| formula | theory | result |
|---|---|---|
| TiC electrode on the HfO$_{2}$/SiO$_{2}$ bilayer (1.8 nm/0.7 nm) with 2 N at the O plane and 1 Al at the cap plane | Our DFT code (PBE) | threshold voltage -0.0676 V; effective work function 4.14 eV; work of separation 7.75 J/m² |
| MoC/HfO$_{2}$ (2.2 nm)/SiO$_{2}$ (1 nm) with 2 Sc in the cap plane and 4 Ti in the contact plane | VASP (PBE) | threshold voltage -0.409 V; log10 of the gate leakage -3.94 A/cm²; effective work function 3.82 eV |
| TiN on 2.75 nm HfO2 and 0.4 nm SiO2, cap plane with 2 Sc, oxygen plane with 3 vacant, contact plane with 4 vacant | Our DFT code (r²SCAN) | threshold voltage 0.582 V; log10 of the gate leakage -8.24 A/cm²; channel charge 1.80 10¹²/cm²; effective work function 4.79 eV |